DFT-PBEsol run on cubic Fe₄LaP₁₂ (space group #204), biaxially strained by -1% in the (001) plane (remark: doubtful) finished: density of states within about 0.4 eV of the Fermi level = 0.283 states/eV per atom
WC run on Ni3Au4 (space group Cm), spins ferromagnetic finished: density of states within about 0.4 eV of the Fermi level = 1.128 states/eV per atom, spin polarisation near the Fermi level = -43.78 %, largest spin moment on one atom = 0.528 μB
DFT-PBEsol run on monoclinic Nb₂S₇Sr₃ (space group #12), P = 2 GPa (remark: doubtful) finished: density of states within about 0.4 eV of the Fermi level = 0.266 states/eV per atom
DFT-PBE run on hexagonal B₂Mn (space group #191), biaxially strained by +3% in the (0001) plane finished: density of states within about 0.4 eV of the Fermi level = 0.246 states/eV per atom, largest spin moment on one atom = 2.313 μB [observed: unstrained B2Mn (P6/mmm): ordered moment 2.6 μB (for Mn, 77 K)]